Computed values

Calculations on trigonal iron ruthenium chloride FeRuCl₆ in P312 with r2SCAN+U+rVV10 yield a ρ of 3.39 g/cm3 and a signed distance to the hull of all other phases (positive above) of 2 meV per atom. With PBE+D3, we obtain for triclinic NH₄SF₃ in P1̄ a ρ of 1.87 g/cm3. Calculations on monoclinic PbFe₂(AsO₄)₂(OH)₂ in C2/m with DFT-r2SCAN yield a largest local moment of 3.88 μB, a magnetization of 0.00 T and a magnetic energy difference ΔE = E_other − E_FM (lowest-energy other order) of -60 meV per magnetic atom. Calculations on Li5Cr3O8 in P1 (gap: HSE06, wavelength: 589, thickness: 500) with r2SCAN+U with independent particles and HSE06's gap yield an electronic contribution to the relative permittivity at the independent-particle level of 5.84. Calculations on cubic lithium perchlorate (LiClO₄) in F4̄3m with DFT-HSE06 yield a formation energy from the elements of -0.6 eV per atom. Experimentally, LiClO4 (Pnma) has a formation enthalpy of -368.6 kJ/mol. With DFT-PBE, we obtain for orthorhombic FeRu₃Ir₄ intermetallic in Cmmm a ρ of 16.83 g/cm3, a signed distance to the hull of all other phases (positive above) of 30 meV per atom, a crystal binding energy relative to isolated atoms of 6.85 eV per atom and a DOS at the Fermi level of 1.02 per eV per atom. With DFT-PBE, we obtain for tetragonal calcium nickel nitride Ca₂NiN₂ in I4/mmm a net magnetic moment μ of 0.0 μB/atom. With r2SCAN+rVV10, we obtain for trigonal LiTl₂O₂F₃ in P3̄m1 an atomic volume of 18 A^3/atom. With DFT-r2SCAN, we obtain for hexagonal titanium tin boride Ti₂SnB₂ in P6̄m2 a ρ of 6.13 g/cm3, a signed distance to the hull of all other phases (positive above) of 2 meV per atom, a crystal binding energy relative to isolated atoms of 5.82 eV per atom and a DOS at the Fermi level of 0.28 per eV per atom. With DFT-r2SCAN, we obtain for orthorhombic technetium arsenide TcAs in Pnma a ρ of 9.40 g/cm3, a crystal binding energy relative to isolated atoms of 4.80 eV per atom and a DOS at the Fermi level of 0.90 per eV per atom. With r2SCAN+rVV10, we obtain for Rb2Se in P-62m a net magnetic moment μ of 0.0 μB/atom. With r2SCAN+rVV10, we obtain for triclinic Pb₂(HF₂)(PF₆)F₂ in P1̄ a formation energy from the elements of -2.6 eV per atom. With DFT-HSE06, we obtain for post-aragonite calcium carbonate in Pmmn a theoretical bandgap energy of 6.3 eV. Calculations on monoclinic Rb₃CrTeF₅ in C2/m with r2SCAN+U yield a formation energy from the elements of -2.6 eV per atom. With r2SCAN+U, we obtain for rhombohedral MoBO₃ in R3̄c an atomic volume of 10 A^3/atom. Calculations on tetragonal cesium strontium fluoride Cs₂SrF₄ in I4/mmm with r2SCAN0 yield a theoretical bandgap energy of 8.9 eV. Calculations on LuOCl in R-3m with G0W0@r2SCAN yield a min. E_g^dir (G0W0, r2SCAN start) of 7.18 eV and a direct QP gap minus fundamental QP gap (G_0W_0 from r2SCAN) of 0.20 eV. With DFT-r2SCAN, we obtain for ZrCuAl in R-3m an atomic volume of 16 A^3/atom. With DFT-HSE06, we obtain for monoclinic Rb₂SbCl₆ in C2/m a theoretical bandgap energy of 0.8 eV. With r2SCAN+rVV10, we obtain for hexagonal silver tin telluride Ag₂SnTe₂ in P6₃/mmc an atomic volume of 27 A^3/atom. With r2SCANh, we obtain for tetragonal lithium cadmium titanium oxide Li₂CdTiO₄ in I4̄2m a net magnetic moment μ of 0.0 μB/atom. With r2SCAN+rVV10, we obtain for K2NaTlBi2 in Ibam an atomic volume of 36 A^3/atom. With a learned potential, quasi-harmonic to first order, on a structure that the potential relaxed and DFT didn't, we obtain for orthorhombic Mn₂S₃O₁₂ in P2₁2₁2₁ an α_c (300 K, MLIP) of 9.6 ppm/°C. With DFT-r2SCAN, we obtain for trigonal Cs₈LaFe intermetallic in P3̄m1 a largest local moment of 3.16 μB and a magnitude of the spin polarization at the Fermi level of 5 %.